First-principles data

[r2SCAN with the coupling to phonons] Li5Sn in No. 191: γ (r2SCAN) = 9.27 mJ/(mol K²)
[r2SCAN with the coupling to phonons] YSc2O4 in No. 63: γ (r2SCAN) = 3.23 mJ/(mol K²)
[r2SCAN with the coupling to phonons] Sc3PbS in No. 63: γ (r2SCAN) = 15.03 mJ/(mol K²)
[r2SCAN with the coupling to phonons] Tb3Ag3Ga8 in Immm: γ (r2SCAN) = 7.68 mJ/(mol K²)